DFT results

The (213) surface of Ni3Pd [I4/mmm] was studied in r²SCAN, where its E_surf equals 2.06 J/m².